At the r2SCAN level, CsO6UV [P2_1/c] shows a Cs 5p electron count per atom (filled states) of 6.0, a cesium 5p band centre (filled states only, valence band top at zero) of -5.80 eV, a U 6d electron count per atom (filled states) of 1.6, a uranium 6d band centre (filled states only, valence band top at zero) of -3.19 eV, a U 5f electron count per atom (filled states) of 2.6 and a uranium 5f band centre (filled states only, valence band top at zero) of -1.64 eV.